First-principles data

## ScAuSi (space group P-6m2)
r2SCAN results
formation energy: -0.8 eV per atom

## orthorhombic GdPtIn2 (space group No. 63)
r2SCAN results
formation energy: -0.9 eV per atom